Calculated properties

tetragonal Zr$_{2}$Fe (space group #140) by r2SCAN => strain at the best match to diamond(001) that keeps its symmetry 24.0 %, smallest cell that fits diamond(001) within 2% 171 Å², strain at the best simple match to diamond(001) that keeps its symmetry 24.0 %, strain at the best simple match to diamond(001) 7.5 %
CoCr$_{2}$O$_{4}$ (110)/InP (110) by r2SCAN+rVV10 => work of separation 1.30 J/m², shortest distance across 2.14 Å, interface dipole 0.127 eV
ZrGe (010)/TlI (010) interface by r2SCAN+rVV10 with HSE06 band edges (remark: this method failed a lab check: a barrier's change between two metals on one substrate) => electron barrier 0.309 eV, hole barrier 1.94 eV
film of Si (110) on ZnSb (100) by r2SCAN+rVV10 with HSE06 band edges => valence offset (film less substrate) -0.195 eV, conduction offset (film less substrate) 0.256 eV
Cu (100)/Sr$_{2}$TiO$_{4}$ (001) by r2SCAN+rVV10 => shortest distance across 1.99 Å, interface dipole 2.51 eV
Os (0001)/Ca-terminated orthorhombic perovskite-type CaZrO$_{3}$ (010) interface by r2SCAN+rVV10 with HSE06 band edges => electron barrier 2.08 eV
cubic TiMo (space group #221) by r2SCAN => net moment 0.00 μB/atom
CuAu$_{3}$ (110)/LaTaO$_{4}$ (100) interface by r2SCAN+rVV10 with HSE06 band edges (remark: this method failed a lab check: a barrier's change between two metals on one substrate) => electron barrier 1.34 eV, hole barrier 3.66 eV
ReTi/amorphous HfO$_{2}$ by r2SCAN with HSE06 band edges (remark: a learned potential made the glass; doubtful) => hole barrier 4.20 eV
Cmcm Al2TiO5(010) on Fd-3m Ge(111), fit 2 by r2SCAN+rVV10 with HSE06 band edges => valence offset (film less substrate) -3.73 eV, conduction offset (film less substrate) 0.322 eV
2D heterostructure LaOBr/WTeS by r2SCAN+rVV10 => binding energy 13.1 meV/Å², spacing 3.42 Å, interface dipole -0.0909 eV
LaBr$_{3}$ (10$\bar{1}$1)/PdSe$_{2}$ (001) by r2SCAN+rVV10 => work of separation 0.235 J/m², shortest distance across 3.16 Å, interface dipole 0.249 eV
Ba2HfO4 (space group I4/mmm) by DD-r2SCANH with spin-orbit coupling => excess of the least direct gap over the band gap by DD-r2SCANH 0.14 eV
hexagonal Si$_{3}$N$_{4}$ (10$\bar{1}$0)/Ge$_{2}$Sb$_{2}$Te$_{5}$ (0001) by r2SCAN+rVV10 => work of separation 0.827 J/m², shortest distance across 2.10 Å, interface dipole 1.85 eV
Cu$_{2}$HgGeS$_{4}$ (001)/PtP$_{2}$ (100) by r2SCAN+rVV10 => work of separation 1.30 J/m², shortest distance across 2.23 Å, interface dipole -0.280 eV
film of IrF$_{3}$ (10$\bar{1}$4) on Ge (110) by r2SCAN+rVV10 with HSE06 band edges => valence offset (film less substrate) -0.832 eV, conduction offset (film less substrate) 1.73 eV
Li/CdTe (110) by r2SCAN => interface energy -3.62 J/m²
ErScIn (space group P63/mmc) by r2SCAN (remark: 4f moments left out) => largest atomic moment 0.26 μB, magnetisation 0.12 T, size of the spin polarisation at Fermi level 63 %, lead of parallel spins over the best other order 8 meV per magnetic atom
NbN (100) contact to 1L MoTe$_{2}$ by r2SCAN+rVV10 with HSE06 band edges (remark: this method failed a lab check: a barrier's change between two contacts, against spectra) => electron barrier 0.266 eV, hole barrier 1.11 eV
Cmcm Al2TiO5(010) on R3m GeTe(11-20) by r2SCAN+rVV10 => work of separation 0.366 J/m², shortest distance across 2.04 Å, interface dipole 0.0209 eV
Ti$_{2}$CCl$_{2}$ contact to 1L MoSSe (S side down) by r2SCAN+rVV10 with HSE06 band edges (remark: this method failed a lab check: a barrier's change between two contacts, against spectra) => electron barrier 0.348 eV, hole barrier 1.60 eV
hexagonal Hf$_{3}$Co$_{2}$Zn$_{3}$ (space group #189) by r2SCAN => largest atomic moment 0.78 μB, magnetisation 0.00 T, size of the spin polarisation at Fermi level 0.00 %, lead of parallel spins over the best other order -18 meV per magnetic atom
fcc Co (110)/La$_{2}$SiO$_{5}$ (100) by r2SCAN+rVV10 (remark: this method failed a lab check: work of separation) => work of separation 1.42 J/m²
film of CaZnF$_{4}$ (001) on MnSe (100) by r2SCAN+rVV10 with HSE06 band edges => valence offset (film less substrate) -5.21 eV, conduction offset (film less substrate) 0.414 eV